Simulation summary

formula & space group & case & method & remark & result \\
\hline
YGaSc₃InN₆ & Cm, monoclinic & - & LAK & doubtful: it includes the strain energy of another functional's geometry & energy of mixing from Y2Sc3InN6 and Ga2Sc3InN6 in the Cm structure 9.032 meV/atom \\
ordered Si₁.₅Ge₀.₅N₂O & P1, triclinic & - & MACE-MPA-0 (machine-learned potential) & - & volume 12.7 Å³ per atom \\
NiAl₆ & R3̄m, rhombohedral & - & DFT-PBEsol & - & density of states within about 0.2 eV of the Fermi level 0.398 states/eV per atom \\
(112̄0) ordered Ge₀.₂₅Si₀.₇₅ surface & P3m1, trigonal & hydrogen-terminated film, 15.6 Å thick & DFT-r2SCAN & - & electron affinity 3.43 eV \\
Ru5Pt3 & P-6m2 & - & r²SCAN+rVV10 & - & density of states within about 0.4 eV of the Fermi level 1.018 states/eV per atom \\
(110) ordered PtCd₀.₅Zn₀.₅ surface & P4/mmm, tetragonal & 6.1 Å thick layer & PET-OMat-S (machine-learned potential) & - & surface energy 1.21 J/m² \\
InGaSe2 & P63mc & sheet, 2 layers & DFT (LDA) & doubtful & ionization potential 5.50 eV \\
InAlPAs & R3m & (11-20) surface, 6.1 Å film & PBE+rVV10L & - & ionization potential 5.27 eV \\